First-principles data

[r2SCAN] YRuCdH₆ [F4̄3m, No. 216]: contribution of hydrogen s orbitals to the density of states at the Fermi level = 0.087 per eV per atom of any kind